DFT results

Sc6NiZn5 in Cmmm, (010) surface, 6.9 Å film by LDA -> work function 3.4 eV